First-principles data

We ran r²SCAN on Ti on Al's site in IrAl (space group Pm-3m) and found that its relaxation volume in a 216-site supercell is 3.5 Å³, its separation between the defect atom and its nearest Ir neighbour is 2.61 Å and its net atomic charge of the Ti defect atom from Bader analysis is 1.60 e.
We ran r²SCAN on the B interstitial in AlRu (space group Pm-3m) and found that its relaxation volume in a 216-site supercell is 10.4 Å³, its separation between the defect atom and its nearest Al neighbour is 1.97 Å and its net atomic charge of the B defect atom from Bader analysis is -1.05 e.
We ran r²SCAN on off-center C on Si's site in OsSi (space group Pm-3m) and found that its relaxation volume in a 216-site supercell is 0.8 Å³, its separation between the defect atom and its nearest Si neighbour is 1.81 Å, its displacement of the C defect atom from its site center is 1.49 Å and its net atomic charge of the C defect atom from Bader analysis is -1.48 e.
We ran r²SCAN on the Ga interstitial in m-ZrO2 (in the lowest-energy configuration along its migration path) (remark: a rival form or path lies close; not checked against measurements) and found that its relaxation volume at charge +1, Fermi level at the top of the valence band is 12.8 Å³ and its charge-state +1 relaxation volume, Fermi level pinned to the conduction band edge is 12.9 Å³.
When Si on C's site in rock-salt TaC (space group Fm-3m) is calculated with GGA-PBEsol (remark: not checked against measurements), the trace of the relaxation volume tensor is 10.7 Å³, the rate of change of formation energy with (001) in-plane biaxial tensile strain is -382 meV/% and the slope of defect formation energy vs. axial tensile strain, uniaxial stress in the [100] direction is -165 meV/%.
We ran r²SCAN on the F interstitial next to the H interstitial in GaN (lowest-energy configuration for each charge state) (remark: not checked against measurements) and found that its Ω_rel at q = 0 is 12.7 Å³, its strain derivative of the formation energy in charge state 0 under tensile biaxial strain in the (001) plane is -117 meV/%, its strain sensitivity of the defect formation energy under [100] uniaxial tensile stress, signed minimum over orientations (q = 0) is -41 meV/% and its strain derivative of the defect formation energy for uniaxial stress along [100] (tensile strain positive), charge state 0, maximum over defect orientations is -39 meV/%.
When a N atom occupying an O lattice site in alpha-quartz GeO2 (lowest-energy configuration for each charge state) is calculated with r²SCAN (remark: not checked against measurements), the relaxation volume at charge -1, Fermi level at the top of the valence band is 1.7 Å³, the charge-state -1 relaxation volume, Fermi level pinned to the conduction band edge is -4.9 Å³, the formation energy shift per percent of tensile biaxial (001) strain, q = -1, at E_F = E_V is -16 meV/%, the minimum ∂E_form/∂ε over orientations, uniaxial tension along [100] with lateral relaxation, charge state -1, Fermi level at E_v is -10 meV/% and the max. dE_f/dε over orientations (uniaxial stress ∥ [100], tensile ε > 0, q = -1, E_F = E_VBM) is 3 meV/%.
We ran DD-r2SCAN on a C atom occupying an O lattice site next to an O vacancy in ZrHfO4 (space group Pc) (ordered alloy, ground-state structure in each charge state) (remark: not checked against measurements) and found that its Ω_rel at q = 0 is 4.1 Å³, its strain derivative of the formation energy in charge state 0 under tensile biaxial strain in the (001) plane is 18 meV/% and its strain coefficient of the formation energy for uniaxial stress along [100], tension positive, charge state q = 0 is 101 meV/%.
When S on O's site next to a vacancy of O in monoclinic HfO2 (space group P21/c) (in the lowest form on its migration path) is calculated with r²SCAN (remark: a rival form or path lies close; not checked against measurements), the relaxation volume at charge +2, Fermi level at the top of the valence band is 8.5 Å³ and the charge-state +2 relaxation volume, Fermi level pinned to the conduction band edge is 10.2 Å³.
We ran r²SCAN on a Sb atom occupying a Ti lattice site in TiN (remark: not checked against measurements) and found that its trace of the relaxation volume tensor is 8.1 Å³, its rate of change of formation energy with (001) in-plane biaxial tensile strain is -234 meV/% and its slope of defect formation energy vs. axial tensile strain, uniaxial stress in the [100] direction is -96 meV/%.
When a Ga atom occupying an Al lattice site in theta-Al2Cu is calculated with RPBE (remark: not checked against measurements), the trace of the relaxation volume tensor is 1.1 Å³, the rate of change of formation energy with (001) in-plane biaxial tensile strain is -8 meV/% and the slope of defect formation energy vs. axial tensile strain, uniaxial stress in the [100] direction is -3 meV/%.
We ran DD-r2SCAN on the Sc interstitial in Si (lowest-energy configuration for each charge state) (remark: the spin is unsure) and found that its relaxation volume at charge +1, Fermi level at the top of the valence band is 14.0 Å³, its charge-state +1 relaxation volume, Fermi level pinned to the conduction band edge is 11.2 Å³, its formation energy shift per percent of tensile biaxial (001) strain, q = +1, at E_F = E_V is -109 meV/%, its minimum ∂E_form/∂ε over orientations, uniaxial tension along [110] with lateral relaxation, charge state +1, Fermi level at E_v is -58 meV/% and its max. dE_f/dε over orientations (uniaxial stress ∥ [110], tensile ε > 0, q = +1, E_F = E_VBM) is -45 meV/%.